Task: estimate the r²SCAN result for PdAu6In2 (C2/m).
Answer: formation energy -0.20 eV/atom

Task: estimate the MS-PBEl result for Pd₂AuSn₄ (No. 166) (at 2.5 gigapascals).
Answer: electronic density of states near the Fermi level (within about 0.2 eV) 0.327 states/eV per atom